monoclinic HfO2 (#14), N_O–Nb_Hf pair, charge 0, on the O site with 4 Hf at 2.14 to 2.25 Å, atom: Hf with 6 O at 2.04 to 2.25 Å and 1 N at 2.19 Å, 2.2 Å from the defect by r2SCAN meta-GGA -> ground-state Bader charge of Hf 2.61 e, Hf Bader charge variation ΔQ with respect to the perfect lattice -0.04 e